First-principles data

VNiGa in P-6m2, (11-20) surface, 6.1 Å film; HSE03 (remark: doubtful: it includes the strain energy of another functional's geometry); specific surface energy: 2.2 J m⁻²
VMnGa in I4mm, neutral vacant Ga site, 27-atom cell, from the pure elements; GGA-PBEsol; E_f: 2.5 eV